First-principles data

1. W/TaN/W trilayer of bcc W(110) and N-terminated rock-salt TaN(111), 7 atomic planes thick, listed from the bottom up, matched at 6:5:6 surface cells, strained by up to 1.3%, each crystal's close-packed rows turned from the last one's by 19° then 19°: DFT-r2SCAN (remark: this method missed its lab check; an idealized interface) work of adhesion W_ad between the bottom W layer and the TaN 2.62 J/m^2